Calculations on CdO [Cmcm] (on the lattice of HgO) with PBE+D3(BJ) yield a mean nearest-neighbour distance of 2.157 Å and a mean distance d_avg of the 2 nearest atoms from the Cd site of 2.164 Å.